formula	case	functional	remark	result
amorphous HfO2 surface bearing 6.7 OH groups per nm²	reaction [C4H4N]* + Hf(NMe2)4 → NMe2* + [C4H4N]Hf(NMe2)3 (Hf(NMe2)4 = tetrakis(dimethylamido)hafnium) at a full inhibitor layer of pyrrole (bound by pyrrole + OH* → C4H4N* + H2O; 3.3 per nm²), less one molecule per cell,, 1.19 nm² surface unit cell	HSE06-D3(BJ)//r2SCAN+rVV10	not checked against measurements; one patch of a glass that a learned potential made	reaction energy from the separated reactants to the adsorbed products -0.81 eV; E(separated products) − E(separated reactants) 0.01 eV
reaction Ru(EtCp)2* + H* → Ru(EtCp)* + EtCpH* on Ru(10-15)	EtCpH: 1-ethylcyclopentadiene	r2SCAN+rVV10//rev-vdW-DF2	this method puts whole depositions too far uphill	ΔE_rxn (species adsorbed separately) -2.05 eV